Computed values

Calculations on a Ga atom (bonded to 4 O; to 5 O without the defect; 3.48 Å from the defect) at an O vacancy holding two H (charge +2; as one H on metal and a hydroxyl; the missing O was bonded to 2 Ga and 2 Zn; nearest metals Ga at 1.7 Å, Ga at 2.3 Å, Zn at 2.4 Å, Zn at 2.5 Å and Ga at 3.5 Å) in non-crystalline Ga-Zn oxide of metal composition Ga:Zn = 2:1 with DFT (r2SCAN) (remark: such values missed their lab check; a learned potential made the glass) yield a ⁷¹Ga quadrupole coupling C_Q (eQV_zz/h) of 19.2 MHz and an EFG tensor asymmetry of 0.72.